First-principles data

[rev-vdW-DF2] S3Sn2Te [P3m1], neutral Te antisite on the Sn site (Te_Sn) (next to 3 S and 3 Te), pure-element reservoirs, 24-atom supercell: formation energy = 0.9 eV
[SevenNet-l3i5 (machine-learned potential)] ferroelectric LiTaO3 [R3c], neutral O vacancy, 40-atom cell, from the pure elements: formation energy = 6.0 eV
[PBE+D3(BJ)] MoSSe [P3m1], neutral Se vacancy (site 2 of 4), 36-atom cell, from the pure elements: formation energy = 2.8 eV
[DFT (r2SCAN)] PdPtTe4 [P21/c], neutral Te vacancy defect (Vac_Te) (next to 2 Pd, 1 Pt and 1 Te), pure-element reservoirs, 24-atom supercell (remark: doubtful): formation energy = 1.4 eV
[rev-vdW-DF2] HfTaSe4 [P-3m1], neutral Ta vacancy, 24-atom cell, from the pure elements: formation energy = 3.0 eV
[DFT-PBEsol] wurtzite GaN [P63mc], neutral N vacancy, 36-atom cell, N-rich: formation energy = 3.9 eV
[DFT-PBE] Ge11Si [P1], neutral Ge vacancy defect (Vac_Ge) (site 5 of 11), 24-atom supercell, Si-rich conditions: formation energy = 2.6 eV
[PET-OMat-S (machine-learned potential)] In2GaAlO6 [R3], neutral Ga vacancy, 40-atom cell, from the pure elements: formation energy = 8.3 eV
[DFT-PBEsol] fcc Ir [Fm-3m], neutral interstitial N atom (N_i), pure-element reservoirs, 27-atom supercell: formation energy = 3.4 eV
[MACE-MPA-0+D3(BJ) (machine-learned potential)] Si3CO8 [C2], neutral H interstitial, 24-atom cell, from the pure elements: formation energy = 0.3 eV
[DFT (r2SCAN)] BiSb3Se2Te4, neutral Se vacancy (next to 2 Bi and 4 Sb) in a sheet, 20-atom cell, from the pure elements (remark: doubtful: it includes the strain energy of another functional's geometry): formation energy = 1.9 eV
[AM05] HfTiBN [R3m], neutral Ti vacancy, 28-atom cell, from the pure elements (remark: doubtful: it includes the strain energy of another functional's geometry): formation energy = 4.7 eV
[revPBE] 4H-SZn [P63mc], neutral S vacancy defect (Vac_S) (site 1 of 2), 32-atom supercell, Zn-rich conditions (remark: doubtful: it includes the strain energy of another functional's geometry): formation energy = 1.7 eV
[PBE+D3] Al2Cu [P-3m1], neutral Al vacancy, under +2% of biaxial strain in the (0001) plane ({111} on the underlying cubic axes), 27-atom cell, Al-rich (remark: doubtful: it includes the strain energy of another functional's geometry): formation energy = 1.6 eV
[PET-OMat-S (machine-learned potential)] Ge9Sn [Cm], neutral Ge vacancy defect (Vac_Ge) (site 2 of 9), 30-atom supercell, Sn-rich conditions: formation energy = 1.4 eV
[DFT (r2SCAN)] SSeW, neutral S vacancy defect (Vac_S) in a sheet, pure-element reservoirs, 36-atom supercell: formation energy = 3.3 eV
[DFT (LDA)] AlCMoTi [P-6m2], neutral Al antisite on the Mo site (Al_Mo), pure-element reservoirs, 32-atom supercell: formation energy = 1.2 eV
[PET-MAD-S 1.6 (machine-learned potential)] Sn2Si5Ge7 [Imm2], neutral Sn-on-Si antisite (site 1 of 3), 28-atom cell, from the pure elements: formation energy = 0.2 eV
[DFT (LDA)] MgZnO2 [Ima2], neutral O vacancy (next to 2 Mg and 2 Zn), 32-atom cell, from the pure elements (remark: doubtful: it includes the strain energy of another functional's geometry): formation energy = 5.1 eV
[MACE-MPA-0 (machine-learned potential)] GeN4Si2 [P21/m], neutral Si vacancy defect (Vac_Si) (site 1 of 2), pure-element reservoirs, 28-atom supercell: formation energy = 11.5 eV
[DFT-PBE] PdPtSi2 [Pmc21], neutral Si antisite on the Pd site (Si_Pd), biaxial ε∥ = -2%, (001) plane in the ordered lattice's basis, cell size 32 atoms, μi at pure-element values: formation energy = 3.0 eV
[DFT (r2SCAN)] GaSe8Ta4 [F-43m], neutral Se vacancy defect (Vac_Se) (4-fold site), pure-element reservoirs, 26-atom supercell: formation energy = 2.9 eV
[DFT (r2SCAN)] delta3-MoN, neutral interstitial N (N_i), 32-atom supercell, Mo-rich conditions: formation energy = 8.4 eV
[DFT-PBEsol] Al2AsP [Pmn21], neutral Al vacancy defect (Vac_Al) (next to 3 As and 1 P), pure-element reservoirs, 32-atom supercell: formation energy = 4.4 eV